## skutterudite As3Co
r²SCAN+rVV10 results
magnetization M: 0.00 μB per atom